{"formula": "ordered Si0.5Ge0.25Sn0.25", "sg": "P3m1, #156", "case": "Mg at the Sn position (next to 3 Ge and 1 Si), 1 out of 12", "xc": "DFT-PBEsol", "calculated highest occupied to lowest unoccupied eigenvalue gap [eV]": 0.000}
{"formula": "K2H2MnOF5", "sg": "P2_1/m, #11", "case": "N at the O position, 1 out of 4", "xc": "r2SCAN+rVV10", "remark": "not the ground state", "calculated highest occupied to lowest unoccupied eigenvalue gap [eV]": 0.327}
{"formula": "InSb", "sg": "P3m1", "case": "Ca substituting for In, 1 in 18", "xc": "MS1", "calculated highest occupied to lowest unoccupied eigenvalue gap [eV]": 0.000}
{"formula": "CrAs2", "sg": "Pnn2, #34", "case": "neutral H interstitial defect, supercell of 36 atoms", "xc": "SCAN+rVV10", "remark": "doubtful: the moment doesn't fit the electron count, so bands are partly filled on this k-mesh", "calculated highest occupied to lowest unoccupied eigenvalue gap [eV]": 0.000}
{"formula": "LiLa2MoO6", "sg": "P21/c", "case": "S substituting for O (site 2 of 3), 1 in 24", "xc": "DFT-r2SCAN", "calculated highest occupied to lowest unoccupied eigenvalue gap [eV]": 0.452}
{"formula": "ordered Sn0.2Si0.8", "sg": "Cm, #8", "case": "Ge at the Si position (site 2 of 5), 1 out of 24", "xc": "DFT-PBEsol", "calculated highest occupied to lowest unoccupied eigenvalue gap [eV]": 0.000}
{"formula": "Si6CGe5", "sg": "C222, #21", "case": "neutral Ge interstitial, supercell of 24 atoms", "xc": "mBEEF", "calculated highest occupied to lowest unoccupied eigenvalue gap [eV]": 0.000}
{"formula": "MnZnSiO5", "sg": "P-1, #2", "case": "Re at the Mn position (site 1 of 2), 1 out of 4", "xc": "HISS", "remark": "not the ground state", "calculated highest occupied to lowest unoccupied eigenvalue gap [eV]": 1.597, "net spin magnetic moment per cell [μB]": 12, "largest single-site spin moment (m_max) [μB]": 3.482}
{"formula": "Ag3AuSe2", "sg": "R32", "case": "Cd substituting for Au, 1 in 4", "xc": "DFT-HSE06", "calculated highest occupied to lowest unoccupied eigenvalue gap [eV]": 0.000}
{"formula": "La3CuSiS7", "sg": "P63", "case": "As substituting for S (site 3 of 3), 1 in 28", "xc": "DFT-HSE06", "calculated highest occupied to lowest unoccupied eigenvalue gap [eV]": 1.136, "net spin magnetic moment per cell [μB]": 1, "largest single-site spin moment (m_max) [μB]": 0.336}
{"formula": "Ga2In5As7", "sg": "P1, #1", "case": "Ge at the As position (site 7 of 7), 1 out of 14", "xc": "N12", "calculated highest occupied to lowest unoccupied eigenvalue gap [eV]": 0.000}
{"formula": "CaGeO3 wollastonite", "sg": "P-1, #2", "case": "Cu at the Ge position (site 2 of 3), 1 out of 6", "xc": "DD-r2SCANH", "calculated highest occupied to lowest unoccupied eigenvalue gap [eV]": 4.065, "net spin magnetic moment per cell [μB]": 3, "largest single-site spin moment (m_max) [μB]": 1.119}
{"formula": "SrS2", "sg": "C2/c", "case": "Cl substituting for S, 1 in 16", "xc": "optPBE-vdW", "calculated highest occupied to lowest unoccupied eigenvalue gap [eV]": 0.000}
{"formula": "GaHg2CuSe4", "sg": "I-4, #82", "case": "Zn at the Ga position, 1 out of 5", "xc": "DFT-r2SCAN", "calculated highest occupied to lowest unoccupied eigenvalue gap [eV]": 0.000}
{"formula": "Li2CdSiS4", "sg": "I-4", "case": "V substituting for Si, 1 in 4", "xc": "HISS", "calculated highest occupied to lowest unoccupied eigenvalue gap [eV]": 2.717, "net spin magnetic moment per cell [μB]": 1, "largest single-site spin moment (m_max) [μB]": 1.004}
{"formula": "Sn3SeTe2", "sg": "P-3m1", "case": "Sb substituting for Se, 1 in 4", "xc": "DFT-HSE06", "calculated highest occupied to lowest unoccupied eigenvalue gap [eV]": 0.000}
{"formula": "AgBC4N4", "sg": "P-43m, #215", "case": "W at the Ag position, 1 out of 4", "xc": "DFT-HSE06", "remark": "doubtful: the run may have ended in a false, metastable or unconverged electronic or spin state", "calculated highest occupied to lowest unoccupied eigenvalue gap [eV]": 0.239}
{"formula": "W2FeLiO8", "sg": "C2/c, #15", "case": "Ni at the Fe position, 1 out of 4", "xc": "DFT-HSE06", "remark": "not the ground state", "calculated highest occupied to lowest unoccupied eigenvalue gap [eV]": 1.875, "net spin magnetic moment per cell [μB]": 16, "largest single-site spin moment (m_max) [μB]": 4.165}
{"formula": "stannite SnCdCu2Se4", "sg": "I-42m, #121", "case": "N at the Se position, 1 out of 16", "xc": "DFT (LDA)", "calculated highest occupied to lowest unoccupied eigenvalue gap [eV]": 0.000}
{"formula": "As2Se3", "sg": "C2/m, #12", "case": "vanadium at the As position (3-fold site), 1 out of 12", "xc": "PBEsol+SOC", "calculated highest occupied to lowest unoccupied eigenvalue gap [eV]": 0.000}
{"formula": "Hg4ZnSe2Te3", "sg": "Cm", "case": "neutral Hg vacancy (site 2 of 4), 30-atom cell", "xc": "DFT-HSE06", "calculated highest occupied to lowest unoccupied eigenvalue gap [eV]": 0.000}
{"formula": "PbN3Br", "sg": "Pnma, #62", "case": "C at the N position (site 3 of 3), 1 out of 24", "xc": "revPBE0", "calculated highest occupied to lowest unoccupied eigenvalue gap [eV]": 2.236, "net spin magnetic moment per cell [μB]": 1, "largest single-site spin moment (m_max) [μB]": 0.282}
{"formula": "Co2CaP2", "sg": "P3_221, #154", "case": "Rh at the Co position (site 2 of 2), 1 out of 12", "xc": "AM05", "remark": "doubtful: the k-points may have missed a band edge, or a crossing of bands", "calculated highest occupied to lowest unoccupied eigenvalue gap [eV]": 0.076}
{"formula": "ordered Ta0.5Nb0.5P", "sg": "Pc, #7", "xc": "mBJ", "calculated highest occupied to lowest unoccupied eigenvalue gap [eV]": 0.000}
{"formula": "alpha-rhombohedral B", "case": "Te at a substitutional site (6-fold site), 1 out of 48", "xc": "DFT-r2SCAN", "calculated highest occupied to lowest unoccupied eigenvalue gap [eV]": 0.000}
{"formula": "stannite SnCdCu2Te4", "case": "Sb at the Cu position, 1 out of 8", "xc": "DFT-HSE06", "remark": "doubtful: the run may have ended in a false, metastable or unconverged electronic or spin state", "calculated highest occupied to lowest unoccupied eigenvalue gap [eV]": 0.000}
{"formula": "B5N3P2", "sg": "R3m, #160", "case": "neutral P-on-B antisite defect (site 3 of 5), supercell of 40 atoms", "xc": "v2-sregTM", "calculated highest occupied to lowest unoccupied eigenvalue gap [eV]": 0.000}
{"formula": "Ag3PSe4", "sg": "Pmn21", "case": "Pd substituting for P, 1 in 4", "xc": "DFT-HSE06", "calculated highest occupied to lowest unoccupied eigenvalue gap [eV]": 0.000}
{"formula": "In2PSb", "sg": "P3m1", "case": "neutral Sb interstitial, 36-atom cell", "xc": "DFT-HSE06", "calculated highest occupied to lowest unoccupied eigenvalue gap [eV]": 0.000}
{"formula": "Ta3Al2C", "sg": "P4132", "case": "Cl substituting for C, 1 in 4", "xc": "AM05", "calculated highest occupied to lowest unoccupied eigenvalue gap [eV]": 0.000}
{"formula": "AuBaSbTe3", "sg": "P2_1/m, #11", "case": "Bi at the Te position (next to 1 Au and 2 Sb), 1 out of 12", "xc": "DFT-HSE06", "calculated highest occupied to lowest unoccupied eigenvalue gap [eV]": 0.000}
{"formula": "Pb2SnSSe2", "sg": "P-3m1", "case": "Bi substituting for Sn, 1 in 4", "xc": "DFT-HSE06", "calculated highest occupied to lowest unoccupied eigenvalue gap [eV]": 0.000}